Simulation summary

We ran HISS on a Si dangling bond (backed by two Si and one O) near the interface of Al2O3 on Si(001) (0.6 Å into the Si from interface 1, the upper (001) face of Si against Al2O3, total charge +1, reaction: Si-H → bare Si + H in a nearby bond) (remark: one path at one site in one model; the same calculation in HSE06 missed its lab check) and found that its energy of the transition state relative to the neutral passivated site alone and a hole at the valence edge of Si is 2.23 eV and its energy of the final state relative to the neutral passivated site alone and a hole at the valence edge of Si is 1.39 eV. We ran DD-PBE0 on HSE06 geometries on N on C's site next to S on C's site in 4H-SiC (P63mc) (4H polytype, charge 0, spin 1/2, on the hexagonal site of C and the quasi-cubic site of C, about Cs symmetry, nucleus: Si with 4 C at 1.88 to 1.90 Å, 2.75 Å from the atom with the most spin, mean of 2 alike) (remark: probably depends on the cell's size; the isotropic part lacks core polarization) and found that its isotropic ²⁹Si hyperfine coupling a is -10.0 MHz and its axial ²⁹Si hyperfine coupling b (A∥ = a + 2b) is -1.95 MHz.